First-principles data

r2SCAN molecular dynamics gives the recoil ejection of Al2Cl6 from the surface of initially clean Al(111) surface with Cl at a coverage of 14.5 × 10¹⁴ cm⁻² (outward momentum normal to the surface imparted to the entire Al<sub>2</sub>Cl<sub>6</sub> moiety, attached via 1 Al–Cl bond with its Al lying 1.21 Å beneath the topmost atom, 0.83 nm² simulation cell, 0 K) (remark: this method missed its lab check on differences between elements' cohesive energies; may be off, as the trajectory didn't conserve energy well; the fragment may still share charge with the slab where its flight was stopped; the threshold for a recoil of one of its atoms alone could be quite different) a threshold recoil energy at which the Al leaves as Al<sub>2</sub>Cl<sub>7</sub> of 4.53 eV.

r2SCAN molecular dynamics gives the recoil ejection of HfS4 from the surface of rearranged form of bare monoclinic HfO2(001), then modified (O replaced by S: 8.5 per nm²) (kick along the outward normal to the group HfS4 as a whole with ligands that it shared with its neighbours, which has 2 Hf-O and 7 S-Hf bonds to the surface and whose Hf lies 1.38 Å below the highest atom, 1.06 nm² cell at 0 K) (remark: not checked against measurements; may be off, as the trajectory didn't conserve energy well; the threshold for a recoil of one of its atoms alone could be quite different) a threshold recoil energy at which the Hf leaves as HfS<sub>2</sub> of 16.9 eV.